DFT results

With HSE12s, we obtain for CaYSeS (R3m) (remark: without LO-TO splitting) a top zone-centre optical mode of 280 1/cm.